Calculations on Sc2CuAgO4 (#10) with DFT-r2SCAN yield an enthalpy of mixing ΔH_mix from the R-3m end members ScCuO2 and ScAgO2 of 16.61 meV/atom.